Computed values

Crystal, Theory, Remark, Result
Hf₀.₈₅W₀.₁₅Ox glass, r2SCAN with HSE06's shift, a learned potential made the glass, calculated optical gap E_opt from Tauc extrapolation 4.157 eV; refractive index at 633 nm 2.090
GeTiSiOx glass (Ge:Ti:Si = 37:36:27), r2SCAN with HSE06's shift, a learned potential made the glass, calculated optical gap E_opt from Tauc extrapolation 4.644 eV; refractive index at 633 nm 1.831
hafnium zirconium oxynitride glass (Hf₀.₉₄Zr₀.₀₆O₀.₈₉₈N₀.₇₃₅), r2SCAN with HSE06's shift, a learned potential made the glass, calculated optical gap E_opt from Tauc extrapolation 3.333 eV; refractive index at 633 nm 2.451
Se₀.₄₃As₀.₂₉Ge₀.₂₈ glass, r2SCAN with HSE06's shift, "a learned potential made the glass; this method failed a lab check: Tauc gap, between like materials", calculated optical gap E_opt from Tauc extrapolation 1.249 eV
amorphous Si94Ge6 oxide, r2SCAN with HSE06's shift, a learned potential made the glass, calculated optical gap E_opt from Tauc extrapolation 7.138 eV; refractive index at 633 nm 1.458
Ge₀.₅Ta₀.₅Ox glass, r2SCAN with HSE06's shift, a learned potential made the glass, calculated optical gap E_opt from Tauc extrapolation 4.991 eV; refractive index at 633 nm 1.897
hafnium silicon oxynitride glass (Hf₀.₈Si₀.₂O₀.₈₃₉N₀.₇₇₄), r2SCAN with HSE06's shift, a learned potential made the glass, calculated optical gap E_opt from Tauc extrapolation 3.475 eV; refractive index at 633 nm 2.341
hafnium yttrium zirconium oxynitride glass (Hf₀.₆₇Y₀.₁₉Zr₀.₁₄O₀.₈₁₈N₀.₇₂₅), r2SCAN with HSE06's shift, a learned potential made the glass, calculated optical gap E_opt from Tauc extrapolation 3.191 eV; refractive index at 633 nm 2.448
As₀.₃₇Te₀.₃₅Se₀.₂₈ glass, r2SCAN with HSE06's shift, "a learned potential made the glass; this method failed a lab check: Tauc gap, between like materials", calculated optical gap E_opt from Tauc extrapolation 0.946 eV
amorphous Si40Se60, r2SCAN with HSE06's shift, "a learned potential made the glass; this method failed a lab check: Tauc gap, between like materials", calculated optical gap E_opt from Tauc extrapolation 2.371 eV
Se₀.₄Te₀.₃₈Ge₀.₂₂ glass, r2SCAN with HSE06's shift, "a learned potential made the glass; this method failed a lab check: Tauc gap, between like materials", calculated optical gap E_opt from Tauc extrapolation 1.057 eV
amorphous Ge30In19Te36S15, r2SCAN with HSE06's shift, "a learned potential made the glass; this method failed a lab check: Tauc gap, between like materials", calculated optical gap E_opt from Tauc extrapolation 0.314 eV
aluminum lanthanum oxynitride glass (Al₀.₆La₀.₄O₀.₆₈₉N₀.₅₄₁), r2SCAN with HSE06's shift, a learned potential made the glass, calculated optical gap E_opt from Tauc extrapolation 3.833 eV; refractive index at 633 nm 2.104
Si₀.₇₈Ge₀.₁₂Al₀.₁Ox glass, r2SCAN with HSE06's shift, a learned potential made the glass, calculated optical gap E_opt from Tauc extrapolation 5.455 eV; refractive index at 633 nm 1.499
Te₀.₅₆As₀.₄₄ glass, r2SCAN with HSE06's shift, "a learned potential made the glass; this method failed a lab check: Tauc gap, between like materials", calculated optical gap E_opt from Tauc extrapolation 0.726 eV
Se₀.₄₆Ge₀.₃₁S₀.₂₃ glass, r2SCAN with HSE06's shift, "a learned potential made the glass; this method failed a lab check: Tauc gap, between like materials", calculated optical gap E_opt from Tauc extrapolation 1.676 eV
amorphous As36Ge5Se59, r2SCAN with HSE06's shift, "a learned potential made the glass; this method failed a lab check: Tauc gap, between like materials", calculated optical gap E_opt from Tauc extrapolation 1.674 eV
silicon aluminum boron oxynitride glass (Si₀.₆₄Al₀.₂₉B₀.₀₇O₀.₅₇₆N₀.₈₂₉), r2SCAN with HSE06's shift, a learned potential made the glass, calculated optical gap E_opt from Tauc extrapolation 4.925 eV; refractive index at 633 nm 1.842
amorphous Sr31B28Al23Si18 oxynitride with 42% N, r2SCAN with HSE06's shift, a learned potential made the glass, calculated optical gap E_opt from Tauc extrapolation 4.579 eV; refractive index at 633 nm 1.787
Si₀.₇₄Zn₀.₂₆Ox glass, r2SCAN with HSE06's shift, a learned potential made the glass, calculated optical gap E_opt from Tauc extrapolation 5.099 eV; refractive index at 633 nm 1.540
Se₀.₅₂Te₀.₃₅Ge₀.₁₃ glass, r2SCAN with HSE06's shift, "a learned potential made the glass; this method failed a lab check: Tauc gap, between like materials", calculated optical gap E_opt from Tauc extrapolation 0.963 eV
Se₀.₇₂Ge₀.₂₃Ga₀.₀₅ glass, r2SCAN with HSE06's shift, "a learned potential made the glass; this method failed a lab check: Tauc gap, between like materials", calculated optical gap E_opt from Tauc extrapolation 1.661 eV
Zr₀.₃₆Hf₀.₃₅Ta₀.₂₉Ox glass, r2SCAN with HSE06's shift, a learned potential made the glass, calculated optical gap E_opt from Tauc extrapolation 4.890 eV; refractive index at 633 nm 2.174
Hf₀.₆₆Al₀.₃₄Ox glass, r2SCAN with HSE06's shift, a learned potential made the glass, calculated optical gap E_opt from Tauc extrapolation 5.648 eV; refractive index at 633 nm 1.982